DFT results

DFT (PBEsol) run on monoclinic Au₂K₃RbSb₂ (space group No. 6), neutral Au vacancy, 32-atom supercell finished: calculated largest Eg near the Fermi energy = 0.696 eV, calculated energy gap between occupied and unoccupied states = 0.000 eV
r2SCAN meta-GGA run on MoW₃C₄, slab cut parallel to the (100) plane, thickness ≈ 7 Å, indexed as {11-20} in the underlying hexagonal cell, Nb substituted for the outermost Mo finished: E_vac − EF = 4.41 eV
r2SCAN meta-GGA run on trigonal In₂Te (space group No. 164) finished: density of states within about 0.2 eV of the Fermi energy = 0.282 states/eV per atom, mean Fermi speed = 7.753 10⁵ m/s
HSEsol run on hexagonal AlCo₃Nb₂ (space group No. 194), (101̄0) surface plane, 12.6 Å thick layer (remark: doubtful: it includes the strain energy of another functional's geometry) finished: E_surf = 2.99 J/m^2
r2SCAN meta-GGA run on Zr6AuSn2 (space group P31m), neutral Au-on-Zr antisite (13-fold site), 27-atom cell finished: average outward breathing displacement of the defect's nearest neighbours = -0.039 Å, greatest distance moved by any host atom = 0.181 Å
DFT (PBEsol) run on hexagonal Ga₃PtMg₃Ge₂ (space group No. 189), (101̄0) surface plane, 5.8 Å thick layer finished: density of states within about 0.2 eV of the Fermi energy = 0.375 states/eV per atom
HSE06 hybrid DFT run on orthorhombic PbBa₂F₆ (space group No. 71), (100) surface plane, 8.6 Å thick layer finished: mean NN distance = 2.504 Å, vertical distance between the film's topmost and bottommost nuclei = 6.353 Å, minimum nearest-neighbour distance = 2.332 Å
OFR2 run on cubic ZnAgYLa (space group No. 216) (remark: doubtful: it includes the strain energy of another functional's geometry) finished: E_f = -0.28 eV/atom
WC run on monoclinic CdI₃ (space group No. 5), neutral I vacancy (site 1 of 4), 32-atom supercell (remark: doubtful: a missing or small moment may come from starting with too little spin, or none) finished: cell spin magnetic moment = 0.000 μ_B, largest atomic spin magnetic moment = 0.000 μ_B
HISS run on orthorhombic Al₂GaAs₃ (space group No. 31), (100) surface plane, 8.0 Å thick layer finished: ionization potential (IP) = 6.00 eV
PBEsol+SOC run on monoclinic PdCs₂Sb₂ (space group No. 15), Ir substituting for Pd, 1-in-6 replacement finished: cell spin magnetic moment = 0.916 μ_B, largest atomic spin magnetic moment = 0.433 μ_B, maximum absolute m_orb over all atomic sites = 0.058 μ_B
rVV10 run on trigonal Pt₅S₅Se₄Te (space group No. 156) finished: density of states within about 0.4 eV of the Fermi energy = 0.293 states/eV per atom
HSE06 hybrid DFT run on tetragonal Au₃MnLa₂Ge₄ (space group No. 115), neutral Au on the Ge site (site 2 of 3), 30-atom cell, μi = μi(pure element) (remark: doubtful: it includes the strain energy of another functional's geometry) finished: energy of formation = 0.08 eV
MACE-MPA-0 (machine-learned potential) run on monoclinic Ga₄Co₂Zr₃ (space group No. 12) finished: lowest zone-center optical phonon frequency (negative if imaginary) = 74.27 cm-1
DFT (PBEsol) run on NiAs-type magnesium telluride (space group No. 194), (112̄0) surface plane, 12.5 Å thick layer finished: electron affinity (EA) = 4.37 eV
SOGGA run on cubic Ga₃CoSc (space group No. 221) finished: density of states within about 0.4 eV of the Fermi energy = 0.467 states/eV per atom
HSE06 hybrid DFT run on monoclinic Na₂Te₃Mo₃O₁₆ (space group No. 5), neutral O vacancy (site 3 of 8), 24-atom supercell (remark: doubtful: the result may have an error that comes from the set-up or the analysis) finished: largest atomic spin magnetic moment = 0.508 μ_B
SG4 run on rhombohedral Sc₈SiAs₃Te₄ (space group No. 166) finished: density of states within about 0.4 eV of the Fermi energy = 0.406 states/eV per atom
N12 run on tetragonal BiPb₃Pt (space group No. 136) finished: density of states within about 0.4 eV of the Fermi energy = 0.447 states/eV per atom
mBEEF run on tetragonal GaPtZr₄ (space group No. 97), (100) surface plane, 13.3 Å thick layer (remark: doubtful: it includes the strain energy of another functional's geometry) finished: E_surf = 1.89 J/m^2
r2SCAN meta-GGA run on tetragonal AuTaHf₂ (space group No. 123), neutral Au on the Ta site, 32-atom supercell finished: density of states within about 0.4 eV of the Fermi energy = 0.849 states/eV per atom
r2SCAN meta-GGA run on Cr₃N₂, slab cut parallel to the (0001) plane, ~7 Å thick, outermost N replaced by O finished: density of states within about 0.2 eV of the Fermi energy = 1.013 states/eV per atom
DFT (PBEsol) run on tetragonal BeCN₂ (space group No. 119), (100) surface plane, 5.9 Å thick layer finished: E_surf = 0.50 J/m^2
HSE06 hybrid DFT run on Ba2SrSn2Sb4 (space group C2/m), (010) surface, 5.3 Å film (remark: doubtful: this k-mesh is coarse for a metal) finished: electron affinity (EA) = 3.02 eV